gas-phase reaction [GaMe2(OiPr)]2 → 2 GaMe2(OiPr)
functional: a collision-limit estimate on ωB97M(2)//PBE0-D3(BJ)
remark: not checked against measurements
log10 of an upper bound on the high-pressure rate constant in s⁻¹ at 200 °C: -0.1
log10 of an upper bound on the high-pressure rate constant in s⁻¹ at 300 °C: 3.5
log10 of an upper bound on the high-pressure rate constant in s⁻¹ at 400 °C: 6.1

gas-phase reaction Si(OH)4 → Si(OH)3 + OH
functional: a collision-limit estimate on PBE0-D3(BJ)
remark: not checked against measurements
log10 of an upper bound on the high-pressure rate constant in s⁻¹ at 200 °C: -41.7
log10 of an upper bound on the high-pressure rate constant in s⁻¹ at 300 °C: -31.1
log10 of an upper bound on the high-pressure rate constant in s⁻¹ at 400 °C: -23.7

gas-phase reaction Co(hfac)2 → Co(hfac) + hfac, hfac: hexafluoroacetylacetonato
functional: a collision-limit estimate on ωB97M-V//PBE0-D3(BJ)
remark: not checked against measurements
log10 of an upper bound on the high-pressure rate constant in s⁻¹ at 200 °C: -28.5
log10 of an upper bound on the high-pressure rate constant in s⁻¹ at 300 °C: -19.8
log10 of an upper bound on the high-pressure rate constant in s⁻¹ at 400 °C: -13.6

gas-phase reaction InMe2(OH) → InMe2 + OH
functional: a collision-limit estimate on r2SCAN-D4//PBE0-D3(BJ)
remark: not checked against measurements
log10 of an upper bound on the high-pressure rate constant in s⁻¹ at 200 °C: -23.8
log10 of an upper bound on the high-pressure rate constant in s⁻¹ at 300 °C: -16.5
log10 of an upper bound on the high-pressure rate constant in s⁻¹ at 400 °C: -11.4